Calculated properties

r²SCAN run on Cr₃ZnB [I4/mmm, #139] finished: density ρ = 6.55 g/cm³, E_hull (compound itself excluded from the hull) = 381 meV/atom, cohesive energy = 3.45 eV/atom, total DOS at the Fermi energy = 0.56 per eV per atom